OFR2 predicts that GaCr4 (I4/m) has an electronic density of states near the Fermi level (within about 0.4 eV) of 0.685 states/eV per atom.